Computed values

Compound; Space group; System; Functional; Remark; Result
AlB₃Sb₃As; Cm; -; optB86b-vdW; -; N(E) within ~0.4 eV of EF 0.066 states/eV per atom
Ag₄SnSb; P4mm; -; rMS-RPBEl; -; N(E) within ~0.4 eV of EF 0.309 states/eV per atom
Ca₄PdPtAu₂P₄; Imm2; -; r2SCAN; doubtful; N(E) within ~0.4 eV of EF 0.252 states/eV per atom
ordered NiSn₁.₂₅Ge₀.₇₅; P-43m; under uniaxial strain of +2.4% in the [001] direction, other dimensions fixed; HISS; -; "N(E) within ~0.4 eV of EF 0.256 states/eV per atom; ΔE vs. the undeformed cell 5.589 meV atom⁻¹; uniaxial stress σ (positive in tension) 4.013 GPa"